Calculated properties

ruthenium (Ru) (P63/mmc, no. 194), Mo-H pair (Mo on Ru's site and interstitial H), 96-site supercell, 3.57 Å apart, sharing 2 host neighbours, H beside 6 Ru / PBEsol on rescaled r²SCAN geometries (remark: not checked against measurements) / E_bind (> 0 attractive, < 0 repulsive) 0.017 eV